Ru2InGa3 (C2) / r²SCAN / net magnetization 0.00 Bohr magnetons per atom
LiNiIrGe (F-43m) / r²SCAN / net magnetization 0.00 Bohr magnetons per atom
ZrTiSe4 (P2/m) / r2SCAN+rVV10 / net magnetization 0.00 Bohr magnetons per atom
Ga7Zr3N9 (P3m1) / r²SCAN / net magnetization 0.00 Bohr magnetons per atom
InBF4 (I41/amd) / r2SCAN+rVV10 / net magnetization 0.00 Bohr magnetons per atom
YPaAl2C3 (Pmn21) / r²SCAN / net magnetization 0.00 Bohr magnetons per atom
demartinite (K2SiF6) / r²SCAN / net magnetization 0.00 Bohr magnetons per atom
full-Heusler LiRhGa2 / r²SCAN / net magnetization 0.00 Bohr magnetons per atom
Hg3BeF4 (I-4) / optB86b-vdW / net magnetization 0.00 Bohr magnetons per atom
Ba2ThTeO6 (R-3) / r²SCAN / net magnetization 0.00 Bohr magnetons per atom
YGaO (Cmcm) / r2SCAN+rVV10 / net magnetization 0.00 Bohr magnetons per atom
LiAl7 (P4/mmm) / PBEsol / net magnetization 0.00 Bohr magnetons per atom
CsO3 (C2/m) / r²SCAN / net magnetization 0.00 Bohr magnetons per atom
NaLi4 (I4/mmm) / r²SCAN / net magnetization 0.00 Bohr magnetons per atom
Cs2BaCeO4 (I-4) / r²SCAN / net magnetization 0.00 Bohr magnetons per atom
ilmenite TiSnO3 / LDA / net magnetization 0.00 Bohr magnetons per atom
InNb6Te8 (P-3) / r2SCAN+rVV10 / net magnetization 0.00 Bohr magnetons per atom
Ti2Ir2AlB2 (Cmmm) / r²SCAN / net magnetization 0.00 Bohr magnetons per atom
Bi2BrF7 (Imm2) / r2SCAN+rVV10 / net magnetization 0.00 Bohr magnetons per atom
VOs3Rh2 (P-62m) / r²SCAN / net magnetization 0.00 Bohr magnetons per atom
LiFe2NbO6 (R3) / r2SCAN+U / net magnetization 0.00 Bohr magnetons per atom
BiPtSe (P3m1) / r2SCAN+rVV10 / net magnetization 0.00 Bohr magnetons per atom
BaHg2P2 (P-3m1) / r²SCAN / net magnetization 0.00 Bohr magnetons per atom
Si12O23 (P21) / r²SCAN / net magnetization 0.00 Bohr magnetons per atom
CdP2 (I4122) / r2SCAN+rVV10 / net magnetization 0.00 Bohr magnetons per atom
Na5CaSnSb (R3m) / r2SCAN+rVV10 / net magnetization 0.00 Bohr magnetons per atom
Na3AlF6 (R-3) / r²SCAN / net magnetization 0.00 Bohr magnetons per atom
RbHTe (R3m) / r2SCAN+rVV10 / net magnetization 0.00 Bohr magnetons per atom
SnGe2Cl6 (P-31m) / r2SCAN+rVV10 / net magnetization 0.00 Bohr magnetons per atom
CuNbF6 (R-3) / r2SCAN+D4 / net magnetization 0.00 Bohr magnetons per atom
CsAgMoO4 (I-4) / r²SCAN / net magnetization 0.00 Bohr magnetons per atom
cubic double perovskite Ba2DyMoO6 / r²SCAN (remark: 4f moments left out) / net magnetization 0.10 Bohr magnetons per atom